DFT results

a-Al2O3/a-SiO2 stack, O atom (bonded to 3 Al at 1.83 to 1.87 Å; 2.4 Å from the defect's centre; 4.7 Å into the amorphous Al2O3 from the interface) at an O vacancy (charge +2; 3.7 Å into the amorphous Al2O3 from the interface) in a stack by HSE06 ΔSCF (remark: atoms' shifts narrowly missed their lab check; one small model of the interface; includes a wider rearrangement of the stack) → O 1s chemical shift from the average binding energy in the bulk-like region of the amorphous Al2O3 in the absence of the defect 0.62 eV
bare Ag(111) surface, reaction ZnEt2 → ZnEt* + Et* (dissociative adsorption), 1.15 nm² surface cell by r2SCAN+rVV10 (remark: this method missed its lab check on barriers) → surface reaction barrier from the adsorbed reactant, E_act 0.40 eV, transition-state energy relative to the separated reactants -0.59 eV, Ea,rev 0.09 eV, overall energy barrier (largest rise from any state to a later one) 0.40 eV
the reaction NiCp(NO)* → Ni(cyclo[CCHCHCHCH])(NO)* + H* on Ni/Si-terminated NiSi(010) (axes b < a < c) by harmonic transition-state theory on r2SCAN+rVV10//rev-vdW-DF2 (remark: the same calculation in rev-vdW-DF2 missed its lab check on barriers) → log10 of the forward rate constant in s⁻¹ at 200 °C -0.6, log10 of the forward rate constant in s⁻¹ at 300 °C 1.7, log10 of the forward rate constant in s⁻¹ at 400 °C 3.3, log10 of the reactive sticking coefficient at 300 °C 0.0
platinum dialuminide [Fm-3m, No. 225], V_Pt–Ar complex, Ar coordinated by 8 Al by r²SCAN → lowest of the three local vibrational mode energies of Ar (host atoms fixed) 15 meV, ħω_2 of Ar in the frozen host (ω1 ≤ ω2 ≤ ω3) 15 meV, vibrational quantum hν of Ar in a rigid host (stiffest of three modes) 15 meV